Calculated properties

fluorinated wurtzite ZnO(10-10) with 11.9 F per nm², surface Zn atom (bonded to 2 F and O, and to 2 F of the adsorbate; 2.6 Å below the adsorbate-free surface's top heavy atom) beside reacted MoF6 (split into F5MoO (with O from the slab, on Zn) and F (on Zn)), surface concentration Γ = 0.75 nm⁻²
functional: PBEsol ΔSCF on r²SCAN+rVV10 geometries
remark: its lab check passed, but had no case like this; the surface is metastable, as it has a lower form; other products may be lower
ΔBE(Zn 2p3/2) vs. the substrate peak: 0.84 eV